formula; space group; functional; result
C8H9N3; P21/c; r2SCAN+rVV10; "electron mass (along b) 2.5 m_e; electron mass (along a) 2.7 m_e"
C1 S1 Y2; R-3m; r²SCAN; "electron mass (in the ab plane) 0.17 m_e; electron mass (along c) 0.22 m_e"
Fe1 Mg1 O4 Ti1; P4122; r2SCAN+U; "electron mass (in the ab plane) 17 m_e; electron mass (along c) 4.7 m_e"
I2 O6 Pb3 Se2; C2/c; r²SCAN; "electron mass (along b) 0.47 m_e; electron mass (at 6° from [101]) 0.53 m_e; electron mass (at 2° from [10−1]) 0.66 m_e"
Ba2 Np1 S4; Pbam; r2SCAN+rVV10; "electron mass (along c) 4.4 m_e; electron mass (along b) 11 m_e; electron mass (along a) 19 m_e"
F3 Fr2 Tl1; Cmcm; r²SCAN; "electron mass (along c) 0.28 m_e; electron mass (along b) 0.68 m_e; electron mass (along a) 1.7 m_e"
Bi1 Cr1 Se3; P21/m; r2SCAN+rVV10; "electron mass (at 5° from a) 0.34 m_e; electron mass (along b) 0.68 m_e; electron mass (at 5° from the normal to the ab plane) 1.1 m_e"
K1 Nb1 O5 Si1; C2/c; r²SCAN; "electron mass (at 4° from c) 0.55 m_e; electron mass (at 4° from the normal to the bc plane) 4.7 m_e; electron mass (along b) 11 m_e"
arsenopyrite-type RuAsS; -; r²SCAN; "electron mass (at 3° from [101]) 0.75 m_e; electron mass (at 2° from [10−1]) 2.4 m_e; electron mass (along b) 3.6 m_e"
C13H14FNO2S2Si; P-1; r2SCAN+rVV10; "electron mass (at 18° from [1−10]) 25 m_e; electron mass (at 20° from a) 48 m_e"
Al1 B2 Mn1 O8 Pb2; P21/c; r2SCAN+U; "electron mass (at 5° from c) 0.98 m_e; electron mass (along b) 1.7 m_e; electron mass (at 5° from the normal to the bc plane) 4.2 m_e"
LiP7; I41/acd; r²SCAN; "electron mass (in the ab plane) 3.7 m_e; electron mass (along c) 0.81 m_e"